Simulation summary

Formula & Space group & Functional & Result \\
\hline
Fe2Pd4Cu3 & #12 & DFT (r2SCAN) & number of 3d electrons per iron atom in filled states 6.4; Fe 3d-band center vs. E_F (occupied states) -3.75 eV; number of 4d electrons per palladium atom in filled states 9.4; Pd 4d-band center vs. E_F (occupied states) -3.30 eV; number of 3d electrons per copper atom in filled states 9.8; Cu 3d-band center vs. E_F (occupied states) -2.67 eV \\
Eu(SO4)F & #62 & DFT (r2SCAN) & computed direct band gap 0.54 eV \\
Cs3B3O4(OH)4·2H2O & #36 & DFT (r2SCAN) & electron density-of-states effective mass 0.52 m0; 300 K effective density of conduction-band states N_C 9.5e+18 cm⁻³; energy difference between the first and second conduction bands 0.91 eV; hole effective mass m_h* 6.6 m0; hole DOS effective mass 6.1 m0; effective density of states for holes at T = 300 K 3.8e+20 cm⁻³ \\
TiSb2 & #140 & DFT (r2SCAN) & CIELAB lightness 79; CIELAB a* 3; CIELAB yellow-blue coordinate b* 0.00; chroma (C*_ab) 3 \\